Simulation summary

Compound	System	Method	Remark	Result
thermal ALD of CoSi2 on Si-terminated CoSi2(111) from Co2(CO)8, then SiH4	doses: 10 Pa for 2 s then 100 Pa for 10 s, with 5 s purges	a mean-field microkinetic model on optB88-vdW//rev-vdW-DF2 (worse than guessing on published processes)	this model missed its lab check; growth from the precursor alone may be false; the model has no sink for the precursor's carbon, so any that stays limits growth; unlimited, CVD-like growth from an endless supply of gas, with solid C favoured	net GPC (Co, 400 °C) 65 atoms/nm²; net GPC (Si, 400 °C) 130 atoms/nm²
thermal atomic layer deposition of Co on Co(0001) using CoH(PF₃)₄ and 1,3-cyclohexadiene	doses: 10 Pa for 2 s then 100 Pa for 10 s, with 5 s purges, chd: 1,3-cyclohexadiene	a mean-field microkinetic model on r2SCAN+rVV10//rev-vdW-DF2 (worse than guessing on published processes)	this model missed its lab check; self-limited growth, with solid Co2P favoured; not yet steady; growth that counts as self-limited may still rise with the dose	net GPC (Co, 300 °C) 1.5 atoms/nm²